Q: What does BSE on r2SCAN give for NHF6 [P3m1]?
A: The N K-edge XLD is 1.937 Mb and the BSE core-exciton binding energy of the first N K-edge peak is 7.9 eV.